Simulation summary

At the r2SCAN+rVV10 level, cubic Ag2CdCl4 (Fd-3m, #227) shows a formation energy of -0.95 eV per atom.
At the r2SCAN meta-GGA level, rhombohedral Pb3Mg4TiO12 (R3, #146) shows a formation energy of -2.13 eV per atom.